Relaxed structures from a DFT study of these cases:
- an N vacancy with added 2 F near the interface of pseudomorphic Al0.25Ga0.75N on GaN(0001)
- an N vacancy near the interface of pseudomorphic Al0.25Ga0.75N on GaN(0001)

They can include metastable forms and reference structures, such as a clean host or a free molecule. Learned potentials proposed many of the starting structures, and made any amorphous part.

A periodic cell (Al20F2Ga140N159, charge +1), relaxed in r2SCAN:
321
Lattice="12.7344 0 0 0 11.0283 0 0 0 25.7721" pbc="T T T"
N 3.181 1.837 0.666
N 6.364 1.838 0.709
N 9.545 1.835 0.662
N 12.73 1.837 0.711
N 1.586 4.593 0.714
N 4.773 4.593 0.712
N 7.952 4.593 0.708
N 11.14 4.592 0.711
N 3.179 7.352 0.713
N 6.363 7.351 0.666
N 9.545 7.353 0.709
N 12.732 7.351 0.666
N 1.59 10.104 0.709
N 4.77 10.105 0.712
N 7.956 10.106 0.711
N 11.137 10.104 0.709
Ga 1.594 0.917 1.324
Ga 4.768 0.919 1.329
Ga 7.959 0.919 1.33
Ga 11.13 0.917 1.325
Ga 3.18 3.668 1.331
Ga 6.363 3.673 1.34
Ga 9.543 3.666 1.323
Ga 12.73 3.674 1.341
Ga 1.583 6.435 1.332
Ga 4.777 6.435 1.33
Ga 7.949 6.434 1.33
Ga 11.142 6.437 1.325
Ga 3.18 9.188 1.344
Ga 6.363 9.182 1.333
Ga 9.545 9.188 1.342
Ga 12.73 9.183 1.33
N 1.59 0.91 3.279
N 4.769 0.914 3.287
N 7.952 0.914 3.288
N 11.127 0.909 3.28
N 3.178 3.669 3.293
N 6.361 3.67 3.293
N 9.537 3.666 3.278
N 12.725 3.67 3.298
N 1.584 6.431 3.294
N 4.772 6.433 3.288
N 7.95 6.43 3.288
N 11.137 6.437 3.281
N 3.178 9.186 3.299
N 6.361 9.183 3.291
N 9.542 9.185 3.296
N 12.728 9.184 3.289
Ga 3.178 1.826 3.913
Ga 6.361 1.832 3.919
Ga 9.542 1.832 3.918
Ga 12.725 1.817 3.896
Ga 1.586 4.591 3.915
Ga 4.774 4.595 3.911
Ga 7.951 4.591 3.917
Ga 11.121 4.597 3.894
Ga 3.181 7.349 3.919
Ga 6.362 7.349 3.926
Ga 9.542 7.348 3.919
Ga 12.725 7.35 3.919
Ga 1.585 10.104 3.921
Ga 4.772 10.105 3.922
Ga 7.951 10.105 3.921
Ga 11.134 10.101 3.919
N 12.72 1.803 5.848
N 11.107 4.601 5.846
N 3.176 1.82 5.87
N 6.358 1.832 5.879
N 9.54 1.83 5.875
N 1.58 4.584 5.893
N 4.777 4.596 5.87
N 7.947 4.591 5.875
N 3.18 7.35 5.883
N 6.359 7.347 5.885
N 9.541 7.345 5.879
N 12.725 7.348 5.882
N 1.583 10.103 5.883
N 4.771 10.103 5.883
N 7.95 10.103 5.88
N 11.132 10.094 5.879
Ga 12.676 3.642 6.416
Ga 1.581 0.913 6.509
Ga 4.771 0.911 6.512
Ga 7.949 0.91 6.511
Ga 11.126 0.902 6.502
Ga 3.204 3.655 6.464
Ga 6.363 3.669 6.508
Ga 9.532 3.667 6.5
Ga 1.585 6.444 6.485
Ga 4.771 6.43 6.516
Ga 7.951 6.427 6.511
Ga 11.13 6.428 6.504
Ga 3.178 9.191 6.513
Ga 6.362 9.184 6.514
Ga 9.539 9.18 6.511
Ga 12.726 9.188 6.514
N 12.647 3.628 8.351
N 3.199 3.662 8.435
N 1.581 0.923 8.476
N 4.765 0.92 8.473
N 7.946 0.908 8.47
N 11.12 0.894 8.46
N 6.36 3.67 8.468
N 9.531 3.664 8.461
N 1.588 6.415 8.487
N 4.766 6.431 8.48
N 7.952 6.427 8.471
N 11.141 6.427 8.47
N 3.175 9.19 8.474
N 6.36 9.184 8.473
N 9.539 9.174 8.472
N 12.732 9.179 8.479
Ga 1.541 4.533 8.756
Ga 3.176 1.836 9.105
Ga 6.362 1.833 9.105
Ga 9.537 1.825 9.098
Ga 12.703 1.814 9.091
Ga 4.777 4.594 9.1
Ga 7.952 4.591 9.097
Ga 11.121 4.584 9.068
Ga 6.365 7.349 9.111
Ga 9.544 7.34 9.108
Ga 12.728 7.343 9.106
Ga 3.186 7.358 9.117
Ga 1.585 10.11 9.111
Ga 4.777 10.11 9.1
Ga 7.952 10.101 9.108
Ga 11.128 10.091 9.099
F 1.266 3.779 10.499
N 11.142 4.591 11.04
N 12.659 1.717 11.064
N 3.193 1.831 11.072
N 6.378 1.844 11.067
N 9.539 1.831 11.057
N 4.841 4.597 11.059
N 7.986 4.603 11.055
N 6.374 7.349 11.067
N 9.564 7.327 11.068
N 0.009 7.355 11.07
N 3.237 7.458 11.068
N 1.591 10.119 11.074
N 4.814 10.139 11.059
N 7.961 10.102 11.068
N 11.115 10.071 11.058
Ga 1.58 0.922 11.719
Ga 4.808 0.915 11.72
Ga 7.956 0.909 11.71
Ga 11.08 0.852 11.719
Ga 12.53 3.497 11.72
Ga 6.427 3.679 11.699
Ga 9.537 3.666 11.703
Ga 4.779 6.443 11.72
Ga 7.963 6.432 11.711
Ga 11.155 6.425 11.724
Ga 6.378 9.184 11.713
Ga 9.535 9.161 11.703
Ga 12.712 9.228 11.716
Ga 3.229 9.278 11.707
Ga 3.433 3.565 11.823
F 2.309 5.105 11.802
Ga 1.637 6.827 11.879
N 0.036 3.691 13.602
N 6.39 3.683 13.647
N 9.553 9.191 13.649
N 1.632 0.945 13.675
N 4.761 0.941 13.677
N 7.997 0.941 13.669
N 11.112 0.944 13.675
N 3.237 3.608 13.734
N 9.573 3.647 13.661
N 4.806 6.457 13.679
N 7.934 6.453 13.669
N 11.184 6.461 13.677
N 3.197 9.219 13.655
N 6.373 9.157 13.671
N 12.728 9.177 13.674
N 1.553 6.556 13.775
Ga 0.012 1.836 14.298
Al 3.199 1.816 14.319
Ga 6.381 1.846 14.3
Al 9.554 1.845 14.281
Ga 1.631 4.634 14.254
Ga 4.814 4.607 14.327
Ga 7.978 4.602 14.297
Ga 11.158 4.609 14.294
Ga 3.22 7.395 14.347
Al 6.376 7.356 14.282
Ga 9.55 7.357 14.298
Al 12.707 7.395 14.337
Ga 1.595 10.118 14.304
Ga 4.795 10.12 14.307
Ga 7.964 10.113 14.295
Ga 11.134 10.12 14.306
N 3.191 1.833 16.197
N 9.555 1.847 16.169
N 0.007 1.885 16.241
N 6.375 1.882 16.25
N 1.571 4.59 16.217
N 7.94 4.583 16.247
N 11.187 4.584 16.238
N 6.374 7.358 16.172
N 9.554 7.394 16.248
N 12.723 7.371 16.209
N 7.995 10.098 16.247
N 4.822 4.588 16.266
N 3.2 7.404 16.28
N 1.625 10.098 16.254
N 4.753 10.099 16.256
N 11.113 10.102 16.253
Al 0.015 3.688 16.846
Ga 1.601 0.927 16.868
Ga 4.782 0.928 16.871
Ga 7.972 0.928 16.858
Ga 11.139 0.934 16.857
Ga 3.189 3.677 16.853
Al 6.381 3.681 16.861
Ga 9.561 3.675 16.857
Ga 1.589 6.447 16.855
Ga 4.796 6.446 16.876
Ga 7.957 6.443 16.859
Ga 11.145 6.442 16.87
Ga 0 9.201 16.877
Al 3.191 9.207 16.87
Ga 6.375 9.188 16.861
Al 9.553 9.197 16.855
N 0.007 3.684 18.733
N 6.375 3.681 18.745
N 9.554 9.195 18.742
N 1.626 0.945 18.815
N 4.749 0.944 18.818
N 7.997 0.943 18.809
N 11.114 0.946 18.807
N 3.187 3.645 18.805
N 9.558 3.644 18.807
N 1.562 6.457 18.808
N 4.814 6.458 18.821
N 7.929 6.457 18.81
N 11.176 6.455 18.816
N 0.003 9.162 18.822
N 3.186 9.201 18.752
N 6.371 9.157 18.812
Al 3.188 1.845 19.416
Ga 6.374 1.85 19.422
Al 9.555 1.844 19.415
Ga 0.003 1.854 19.419
Ga 1.591 4.598 19.419
Ga 4.786 4.595 19.419
Ga 7.96 4.597 19.42
Ga 11.155 4.595 19.419
Al 0.003 7.357 19.416
Ga 3.186 7.365 19.42
Al 6.373 7.358 19.422
Ga 9.553 7.364 19.421
Ga 1.6 10.114 19.428
Ga 4.776 10.111 19.425
Ga 7.969 10.111 19.419
Ga 11.137 10.114 19.422
N 3.185 1.842 21.302
N 9.553 1.842 21.3
N 0.002 7.355 21.302
N 6.37 7.356 21.306
N 0.001 1.881 21.371
N 6.37 1.879 21.374
N 1.56 4.579 21.371
N 4.81 4.579 21.372
N 7.929 4.579 21.372
N 11.178 4.578 21.372
N 3.185 7.393 21.373
N 9.552 7.393 21.373
N 1.626 10.095 21.378
N 4.745 10.093 21.376
N 7.993 10.094 21.372
N 11.11 10.095 21.373
Ga 1.6 0.928 21.978
Ga 4.77 0.926 21.977
Ga 7.967 0.925 21.976
Ga 11.137 0.927 21.976
Al 0.002 3.68 21.978
Ga 3.185 3.672 21.977
Al 6.369 3.679 21.977
Ga 9.553 3.671 21.976
Ga 1.586 6.44 21.977
Ga 4.783 6.44 21.977
Ga 7.954 6.44 21.978
Ga 11.151 6.44 21.976
Ga 0 9.185 21.977
Al 3.185 9.193 21.979
Ga 6.369 9.186 21.979
Al 9.551 9.194 21.977
N 1.625 0.94 23.932
N 4.739 0.94 23.931
N 7.992 0.939 23.929
N 11.107 0.94 23.93
N 3.182 3.637 23.931
N 9.55 3.636 23.93
N -0.001 3.677 23.869
N 6.365 3.677 23.867
N 1.556 6.453 23.931
N 4.809 6.454 23.931
N 7.923 6.454 23.93
N 11.176 6.454 23.93
N 12.733 9.15 23.93
N 3.183 9.19 23.869
N 6.366 9.151 23.932
N 9.549 9.191 23.867
Al 3.183 1.839 24.54
Ga 6.366 1.843 24.529
Al 9.548 1.838 24.537
Ga 12.733 1.843 24.53
Ga 1.587 4.594 24.532
Ga 4.778 4.594 24.531
Ga 7.953 4.594 24.529
Ga 11.145 4.593 24.53
Al -0.001 7.352 24.539
Ga 3.182 7.357 24.532
Al 6.366 7.353 24.54
Ga 9.549 7.357 24.529
Ga 1.594 10.106 24.529
Ga 4.77 10.107 24.531
Ga 7.961 10.107 24.531
Ga 11.137 10.106 24.529

A periodic cell (Al20F2Ga140N159, charge +1), relaxed in r2SCAN:
321
Lattice="12.7344 0 0 0 11.0283 0 0 0 25.7721" pbc="T T T"
N 3.18 1.838 0.666
N 6.362 1.839 0.711
N 9.543 1.836 0.662
N 12.729 1.838 0.711
N 1.585 4.594 0.713
N 4.771 4.593 0.712
N 7.95 4.595 0.709
N 11.138 4.593 0.71
N 3.179 7.353 0.713
N 6.362 7.352 0.666
N 9.543 7.354 0.708
N 12.731 7.352 0.665
N 1.589 10.106 0.708
N 4.77 10.108 0.712
N 7.955 10.107 0.712
N 11.135 10.105 0.707
Ga 1.594 0.919 1.324
Ga 4.766 0.921 1.331
Ga 7.957 0.92 1.331
Ga 11.128 0.918 1.323
Ga 3.178 3.669 1.331
Ga 6.361 3.675 1.342
Ga 9.541 3.668 1.324
Ga 12.728 3.675 1.34
Ga 1.581 6.436 1.331
Ga 4.777 6.435 1.33
Ga 7.948 6.436 1.331
Ga 11.14 6.438 1.323
Ga 3.179 9.191 1.341
Ga 6.362 9.183 1.333
Ga 9.544 9.189 1.342
Ga 12.729 9.185 1.327
N 1.59 0.914 3.281
N 4.766 0.918 3.289
N 7.95 0.917 3.288
N 11.125 0.913 3.279
N 3.175 3.672 3.293
N 6.357 3.673 3.296
N 9.534 3.669 3.279
N 12.723 3.673 3.298
N 1.582 6.434 3.293
N 4.772 6.432 3.288
N 7.948 6.433 3.289
N 11.133 6.438 3.278
N 3.177 9.191 3.295
N 6.359 9.186 3.291
N 9.54 9.187 3.296
N 12.726 9.19 3.285
Ga 3.176 1.832 3.917
Ga 6.359 1.835 3.92
Ga 9.539 1.835 3.918
Ga 12.723 1.82 3.894
Ga 1.583 4.594 3.914
Ga 4.769 4.596 3.916
Ga 7.948 4.594 3.917
Ga 11.119 4.599 3.894
Ga 9.54 7.35 3.92
Ga 3.182 7.354 3.911
Ga 6.36 7.351 3.926
Ga 12.719 7.355 3.912
Ga 1.583 10.106 3.918
Ga 4.77 10.109 3.922
Ga 7.949 10.107 3.921
Ga 11.132 10.105 3.918
N 12.719 1.804 5.845
N 11.104 4.602 5.846
N 3.174 1.831 5.88
N 6.357 1.835 5.88
N 9.537 1.833 5.875
N 1.574 4.593 5.891
N 4.766 4.596 5.88
N 7.941 4.595 5.876
N 6.356 7.35 5.885
N 9.539 7.348 5.88
N 3.185 7.358 5.871
N 12.714 7.357 5.87
N 1.582 10.105 5.88
N 4.769 10.11 5.883
N 7.949 10.106 5.881
N 11.129 10.1 5.878
Ga 12.673 3.643 6.414
Ga 1.58 0.913 6.504
Ga 4.77 0.917 6.514
Ga 7.947 0.914 6.511
Ga 11.123 0.907 6.501
Ga 3.188 3.665 6.481
Ga 6.358 3.671 6.51
Ga 9.528 3.671 6.501
Ga 4.768 6.433 6.516
Ga 7.948 6.431 6.513
Ga 11.129 6.429 6.507
Ga 1.582 6.465 6.462
Ga 3.177 9.195 6.511
Ga 6.359 9.188 6.514
Ga 9.538 9.184 6.512
Ga 12.722 9.192 6.512
N 12.648 3.625 8.348
N 1.586 6.456 8.434
N 1.583 0.921 8.47
N 4.762 0.927 8.477
N 7.945 0.912 8.471
N 11.122 0.905 8.462
N 3.163 3.68 8.48
N 6.35 3.672 8.469
N 9.522 3.667 8.457
N 4.764 6.43 8.48
N 7.949 6.432 8.472
N 11.14 6.424 8.473
N 3.175 9.196 8.472
N 6.358 9.188 8.472
N 9.54 9.181 8.473
N 12.728 9.187 8.476
Ga 1.512 4.583 8.746
Ga 3.171 1.839 9.105
Ga 6.362 1.836 9.109
Ga 9.534 1.833 9.098
Ga 12.711 1.824 9.068
Ga 4.772 4.596 9.114
Ga 7.944 4.595 9.098
Ga 11.109 4.583 9.087
Ga 9.543 7.346 9.108
Ga 12.727 7.348 9.103
Ga 3.181 7.36 9.101
Ga 6.361 7.352 9.111
Ga 1.583 10.112 9.109
Ga 4.773 10.113 9.099
Ga 7.95 10.104 9.107
Ga 11.129 10.101 9.099
F 0.768 4.68 10.504
N 12.723 1.83 11.042
N 3.189 1.845 11.07
N 6.377 1.836 11.072
N 9.541 1.835 11.058
N 4.87 4.59 11.065
N 7.964 4.614 11.054
N 11.026 4.6 11.06
N 3.211 7.418 11.059
N 6.364 7.352 11.066
N 9.551 7.355 11.066
N 12.73 7.369 11.069
N 1.588 10.135 11.073
N 4.798 10.123 11.059
N 7.956 10.104 11.066
N 11.133 10.111 11.059
Ga 1.589 0.939 11.727
Ga 4.809 0.896 11.72
Ga 7.962 0.905 11.712
Ga 11.116 0.902 11.703
Ga 12.487 3.585 11.72
Ga 6.439 3.674 11.707
Ga 9.491 3.666 11.719
Ga 4.776 6.433 11.72
Ga 7.958 6.442 11.71
Ga 11.13 6.434 11.716
Ga 3.208 9.249 11.702
Ga 6.375 9.181 11.712
Ga 9.544 9.187 11.7
Ga 12.718 9.227 11.716
F 2.394 4.987 11.848
Ga 1.614 6.721 11.831
Ga 3.529 3.522 11.881
N 0.033 3.701 13.603
N 3.194 9.207 13.649
N 9.558 9.198 13.646
N 1.637 0.945 13.678
N 4.764 0.928 13.677
N 8.002 0.937 13.67
N 11.125 0.954 13.661
N 9.565 3.644 13.675
N 6.396 3.676 13.654
N 4.807 6.449 13.679
N 1.55 6.524 13.743
N 7.934 6.452 13.67
N 11.179 6.463 13.672
N 6.376 9.152 13.67
N 12.732 9.173 13.672
N 3.268 3.581 13.78
Ga 0.018 1.846 14.295
Al 3.209 1.795 14.341
Ga 6.385 1.839 14.304
Al 9.559 1.843 14.282
Ga 1.644 4.615 14.255
Ga 4.828 4.605 14.348
Ga 7.979 4.602 14.307
Ga 11.152 4.614 14.297
Ga 3.209 7.379 14.33
Al 6.376 7.353 14.282
Ga 9.55 7.361 14.295
Al 12.713 7.384 14.321
Ga 1.596 10.112 14.301
Ga 4.794 10.105 14.305
Ga 7.966 10.111 14.295
Ga 11.142 10.125 14.297
N 3.194 1.82 16.213
N 9.559 1.842 16.17
N 0.011 1.884 16.239
N 1.576 4.582 16.218
N 11.188 4.582 16.24
N 6.375 7.354 16.172
N 9.556 7.393 16.246
N 12.728 7.364 16.197
N 7.996 10.095 16.246
N 11.117 10.102 16.247
N 6.377 1.877 16.253
N 4.828 4.585 16.281
N 7.941 4.581 16.254
N 3.198 7.397 16.268
N 1.627 10.093 16.251
N 4.754 10.091 16.254
Al 0.017 3.686 16.846
Ga 1.6 0.92 16.872
Ga 4.787 0.917 16.878
Ga 7.976 0.924 16.859
Ga 11.143 0.932 16.857
Ga 3.193 3.669 16.856
Al 6.385 3.676 16.869
Ga 9.564 3.671 16.858
Ga 1.59 6.44 16.853
Ga 4.795 6.446 16.877
Ga 7.96 6.441 16.861
Ga 11.148 6.441 16.866
Ga 0.002 9.194 16.869
Al 3.191 9.198 16.865
Ga 6.377 9.183 16.861
Al 9.557 9.195 16.852
N 0.009 3.681 18.733
N 3.187 9.196 18.749
N 9.557 9.193 18.739
N 1.626 0.94 18.818
N 4.752 0.938 18.823
N 8 0.94 18.81
N 11.117 0.943 18.807
N 3.189 3.641 18.809
N 9.56 3.641 18.808
N 6.377 3.676 18.752
N 1.563 6.454 18.806
N 4.815 6.457 18.822
N 7.931 6.455 18.812
N 11.178 6.453 18.813
N 0.004 9.158 18.816
N 6.373 9.153 18.812
Al 3.189 1.841 19.417
Ga 6.377 1.845 19.426
Al 9.557 1.841 19.416
Ga 0.004 1.851 19.42
Ga 1.593 4.595 19.419
Ga 4.787 4.593 19.421
Ga 7.962 4.595 19.421
Ga 11.156 4.593 19.418
Al 0.004 7.354 19.415
Ga 3.186 7.362 19.421
Al 6.374 7.355 19.422
Ga 9.555 7.363 19.42
Ga 1.601 10.109 19.427
Ga 4.776 10.106 19.426
Ga 7.971 10.108 19.418
Ga 11.14 10.111 19.419
N 3.186 1.84 21.303
N 9.553 1.84 21.301
N 0.002 7.353 21.3
N 6.37 7.354 21.306
N 0.002 1.879 21.372
N 6.371 1.877 21.377
N 1.561 4.578 21.371
N 4.81 4.577 21.373
N 7.93 4.578 21.373
N 11.179 4.577 21.371
N 3.185 7.391 21.373
N 9.553 7.392 21.372
N 1.626 10.092 21.377
N 4.745 10.09 21.377
N 7.994 10.092 21.371
N 11.111 10.093 21.372
Ga 1.6 0.926 21.977
Ga 4.771 0.924 21.978
Ga 7.968 0.923 21.977
Ga 11.138 0.925 21.976
Al 0.002 3.678 21.978
Ga 3.185 3.67 21.977
Al 6.37 3.678 21.978
Ga 9.553 3.67 21.976
Ga 1.586 6.438 21.977
Ga 4.783 6.438 21.977
Ga 7.955 6.439 21.978
Ga 11.151 6.439 21.975
Ga 0 9.184 21.976
Al 3.185 9.191 21.98
Ga 6.37 9.184 21.979
Al 9.552 9.192 21.977
N 1.625 0.94 23.931
N 4.739 0.94 23.931
N 7.992 0.939 23.93
N 11.106 0.94 23.93
N 3.182 3.637 23.931
N 9.549 3.636 23.93
N -0.001 3.677 23.868
N 6.365 3.677 23.868
N 1.556 6.453 23.931
N 4.808 6.454 23.932
N 7.922 6.454 23.93
N 11.176 6.454 23.93
N 12.732 9.15 23.929
N 3.183 9.19 23.869
N 6.366 9.151 23.932
N 9.548 9.191 23.866
Al 3.182 1.839 24.54
Ga 6.366 1.843 24.53
Al 9.548 1.838 24.537
Ga 12.732 1.843 24.53
Ga 1.587 4.594 24.532
Ga 4.777 4.593 24.531
Ga 7.953 4.594 24.529
Ga 11.144 4.593 24.529
Ga 3.182 7.356 24.532
Al 6.365 7.353 24.54
Ga 9.548 7.357 24.529
Al 12.733 7.352 24.538
Ga 1.594 10.107 24.528
Ga 4.77 10.107 24.531
Ga 7.961 10.107 24.532
Ga 11.136 10.106 24.528

A periodic cell (Al20F2Ga140N159, charge +1), relaxed in r2SCAN:
321
Lattice="12.7344 0 0 0 11.0283 0 0 0 25.7721" pbc="T T T"
N 3.179 1.833 0.664
N 6.362 1.834 0.707
N 9.543 1.831 0.66
N 12.728 1.834 0.709
N 1.585 4.589 0.712
N 4.771 4.589 0.711
N 7.95 4.59 0.706
N 11.138 4.589 0.709
N 3.178 7.349 0.711
N 6.362 7.347 0.664
N 9.543 7.349 0.707
N 12.73 7.347 0.664
N 1.588 10.101 0.707
N 4.768 10.102 0.71
N 7.954 10.102 0.71
N 11.135 10.1 0.707
Ga 1.592 0.914 1.322
Ga 4.766 0.915 1.328
Ga 7.957 0.915 1.329
Ga 11.128 0.913 1.323
Ga 3.178 3.665 1.329
Ga 6.362 3.67 1.338
Ga 9.541 3.663 1.322
Ga 12.728 3.67 1.339
Ga 1.581 6.431 1.33
Ga 4.775 6.432 1.328
Ga 7.947 6.431 1.328
Ga 11.141 6.434 1.323
Ga 3.178 9.185 1.342
Ga 6.361 9.179 1.331
Ga 9.544 9.184 1.341
Ga 12.729 9.179 1.328
N 1.588 0.907 3.278
N 4.768 0.91 3.285
N 7.95 0.911 3.286
N 11.126 0.906 3.278
N 3.176 3.666 3.291
N 6.359 3.667 3.291
N 9.535 3.663 3.277
N 12.724 3.667 3.297
N 1.582 6.427 3.292
N 4.77 6.429 3.287
N 7.948 6.427 3.287
N 11.135 6.433 3.279
N 3.176 9.183 3.297
N 6.359 9.18 3.289
N 9.54 9.182 3.294
N 12.727 9.181 3.287
Ga 3.176 1.823 3.911
Ga 6.359 1.829 3.918
Ga 9.54 1.829 3.916
Ga 12.724 1.814 3.894
Ga 1.584 4.588 3.913
Ga 4.772 4.591 3.909
Ga 7.949 4.588 3.915
Ga 11.119 4.594 3.893
Ga 3.179 7.346 3.917
Ga 6.36 7.345 3.924
Ga 9.54 7.344 3.917
Ga 12.723 7.347 3.917
Ga 1.583 10.101 3.92
Ga 4.77 10.102 3.921
Ga 7.949 10.102 3.92
Ga 11.133 10.098 3.917
N 12.718 1.799 5.846
N 11.105 4.598 5.844
N 3.175 1.816 5.869
N 6.357 1.829 5.877
N 9.538 1.827 5.874
N 1.578 4.581 5.891
N 4.776 4.593 5.868
N 7.945 4.588 5.874
N 3.178 7.346 5.882
N 6.357 7.344 5.883
N 9.539 7.342 5.877
N 12.723 7.345 5.88
N 1.582 10.1 5.882
N 4.769 10.1 5.881
N 7.949 10.1 5.878
N 11.131 10.091 5.877
Ga 12.674 3.639 6.415
Ga 1.579 0.91 6.507
Ga 4.769 0.908 6.511
Ga 7.947 0.907 6.509
Ga 11.124 0.898 6.5
Ga 3.202 3.651 6.462
Ga 6.362 3.666 6.506
Ga 9.53 3.664 6.499
Ga 1.584 6.441 6.484
Ga 4.769 6.427 6.514
Ga 7.949 6.424 6.51
Ga 11.128 6.425 6.502
Ga 3.176 9.188 6.512
Ga 6.36 9.181 6.513
Ga 9.537 9.177 6.51
Ga 12.724 9.184 6.513
N 12.645 3.624 8.349
N 3.197 3.659 8.433
N 1.579 0.919 8.475
N 4.763 0.916 8.471
N 7.944 0.905 8.468
N 11.118 0.89 8.458
N 6.358 3.667 8.466
N 9.529 3.661 8.459
N 1.586 6.411 8.486
N 4.764 6.427 8.479
N 7.95 6.424 8.469
N 11.139 6.423 8.469
N 3.173 9.187 8.472
N 6.359 9.18 8.471
N 9.537 9.171 8.47
N 12.731 9.175 8.477
Ga 1.539 4.529 8.754
Ga 3.174 1.833 9.104
Ga 6.36 1.83 9.104
Ga 9.536 1.822 9.096
Ga 12.701 1.81 9.089
Ga 4.775 4.591 9.098
Ga 7.95 4.588 9.095
Ga 11.118 4.581 9.066
Ga 6.363 7.346 9.109
Ga 9.542 7.337 9.107
Ga 12.726 7.339 9.104
Ga 3.184 7.354 9.115
Ga 1.583 10.107 9.109
Ga 4.775 10.107 9.099
Ga 7.95 10.098 9.107
Ga 11.126 10.088 9.097
F 1.266 3.767 10.494
N 11.141 4.587 11.038
N 12.656 1.712 11.062
N 3.191 1.828 11.071
N 6.375 1.84 11.065
N 9.537 1.828 11.056
N 4.838 4.594 11.057
N 7.983 4.6 11.054
N 6.372 7.346 11.065
N 9.562 7.323 11.067
N 0.008 7.352 11.068
N 3.235 7.454 11.067
N 1.589 10.115 11.073
N 4.812 10.136 11.057
N 7.959 10.099 11.066
N 11.113 10.067 11.056
Ga 11.077 0.848 11.718
Ga 1.578 0.918 11.717
Ga 4.805 0.912 11.718
Ga 7.954 0.906 11.709
Ga 12.529 3.493 11.717
Ga 6.424 3.675 11.697
Ga 9.535 3.662 11.701
Ga 4.777 6.44 11.719
Ga 7.961 6.428 11.709
Ga 11.153 6.421 11.723
Ga 6.376 9.18 11.711
Ga 9.533 9.157 11.702
Ga 12.71 9.224 11.715
Ga 3.227 9.274 11.706
Ga 3.43 3.563 11.821
F 2.3 5.099 11.797
Ga 1.635 6.823 11.878
N 0.034 3.687 13.6
N 6.388 3.68 13.645
N 9.551 9.188 13.647
N 1.63 0.942 13.673
N 4.758 0.938 13.675
N 7.995 0.937 13.667
N 11.109 0.94 13.673
N 3.234 3.605 13.732
N 9.571 3.643 13.659
N 7.932 6.449 13.667
N 4.804 6.453 13.677
N 11.182 6.457 13.675
N 3.195 9.215 13.653
N 6.371 9.153 13.67
N 12.726 9.173 13.673
N 1.551 6.552 13.774
Ga 0.01 1.833 14.296
Al 3.197 1.813 14.317
Ga 6.379 1.843 14.298
Al 9.552 1.841 14.28
Ga 1.629 4.63 14.253
Ga 4.812 4.604 14.325
Ga 7.976 4.598 14.296
Ga 11.156 4.605 14.292
Ga 3.218 7.392 14.345
Al 6.374 7.353 14.28
Ga 9.548 7.353 14.296
Al 12.706 7.391 14.335
Ga 1.593 10.114 14.302
Ga 4.793 10.116 14.305
Ga 7.962 10.11 14.293
Ga 11.132 10.116 14.304
N 3.188 1.83 16.194
N 9.553 1.844 16.168
N 0.004 1.882 16.239
N 6.373 1.878 16.248
N 1.568 4.587 16.216
N 7.938 4.579 16.245
N 11.185 4.58 16.236
N 6.372 7.354 16.17
N 9.552 7.39 16.246
N 12.721 7.367 16.208
N 7.993 10.094 16.245
N 4.82 4.584 16.264
N 3.198 7.401 16.278
N 1.623 10.094 16.252
N 4.751 10.096 16.254
N 11.111 10.098 16.251
Al 0.013 3.685 16.844
Ga 1.599 0.924 16.866
Ga 4.78 0.924 16.869
Ga 7.97 0.924 16.856
Ga 11.136 0.931 16.855
Ga 3.187 3.673 16.851
Al 6.379 3.677 16.859
Ga 9.559 3.671 16.855
Ga 1.587 6.444 16.853
Ga 4.794 6.443 16.874
Ga 7.955 6.439 16.858
Ga 11.143 6.438 16.868
Al 3.189 9.203 16.868
Ga 6.373 9.184 16.86
Al 9.551 9.193 16.854
Ga 12.732 9.197 16.875
N 0.005 3.68 18.731
N 6.373 3.677 18.743
N 9.552 9.191 18.74
N 1.624 0.941 18.813
N 4.747 0.94 18.816
N 7.995 0.939 18.807
N 11.112 0.942 18.806
N 3.185 3.642 18.804
N 9.556 3.64 18.805
N 1.56 6.454 18.806
N 4.812 6.455 18.819
N 7.927 6.453 18.808
N 11.174 6.451 18.814
N 0.001 9.158 18.82
N 3.184 9.197 18.75
N 6.369 9.153 18.81
Ga 0.001 1.85 19.417
Al 3.185 1.841 19.414
Ga 6.372 1.846 19.42
Al 9.553 1.84 19.413
Ga 1.589 4.595 19.417
Ga 4.784 4.592 19.418
Ga 7.958 4.594 19.418
Ga 11.152 4.591 19.417
Al 0.001 7.353 19.415
Ga 3.184 7.362 19.418
Al 6.371 7.354 19.42
Ga 9.551 7.36 19.42
Ga 1.598 10.111 19.426
Ga 4.774 10.108 19.423
Ga 7.967 10.107 19.417
Ga 11.135 10.11 19.42
N 3.183 1.839 21.3
N 9.55 1.838 21.299
N 0 7.351 21.3
N 6.368 7.352 21.304
N -0.001 1.877 21.369
N 6.368 1.875 21.372
N 1.558 4.576 21.369
N 4.808 4.575 21.371
N 7.927 4.576 21.37
N 11.176 4.575 21.37
N 3.183 7.39 21.371
N 9.55 7.39 21.371
N 1.624 10.091 21.376
N 4.743 10.09 21.374
N 7.991 10.09 21.37
N 11.108 10.091 21.371
Ga 1.598 0.924 21.976
Ga 4.768 0.923 21.975
Ga 7.965 0.922 21.974
Ga 11.135 0.923 21.974
Al 0 3.676 21.976
Ga 3.183 3.668 21.975
Al 6.367 3.675 21.975
Ga 9.551 3.667 21.974
Ga 1.584 6.436 21.975
Ga 4.781 6.436 21.975
Ga 7.952 6.436 21.976
Ga 11.149 6.436 21.974
Al 3.183 9.189 21.977
Ga 6.367 9.182 21.977
Al 9.549 9.19 21.976
Ga 12.732 9.182 21.975
N 1.623 0.937 23.93
N 4.737 0.936 23.929
N 7.99 0.935 23.927
N 11.105 0.936 23.928
N 3.18 3.633 23.929
N 9.548 3.633 23.928
N 6.363 3.673 23.865
N 12.732 3.674 23.866
N 1.554 6.45 23.929
N 4.807 6.45 23.93
N 7.921 6.45 23.929
N 11.174 6.45 23.929
N 6.364 9.147 23.93
N 12.731 9.146 23.928
N 3.181 9.187 23.867
N 9.547 9.187 23.865
Al 3.181 1.835 24.538
Ga 6.364 1.839 24.528
Al 9.547 1.834 24.535
Ga 12.731 1.839 24.529
Ga 1.585 4.59 24.53
Ga 4.776 4.59 24.529
Ga 7.951 4.59 24.527
Ga 11.143 4.59 24.528
Al 6.364 7.349 24.538
Al 12.732 7.349 24.537
Ga 3.18 7.353 24.53
Ga 9.547 7.354 24.528
Ga 1.592 10.103 24.527
Ga 4.769 10.104 24.53
Ga 7.959 10.104 24.53
Ga 11.135 10.103 24.527
